DFT results

| Crystal | Space group | System | Method | Remark | Result |
|---|---|---|---|---|---|
| rhombohedral lithium nickelate | - | (0001)-plane biaxial strain: +1.6% | revPBE | - | magnetic moment 0.25 μ_B/atom |
| tetragonal OsGa₃ | P4₂/mnm | - | LDA | doubtful | electron band mass 0.58 m_0 |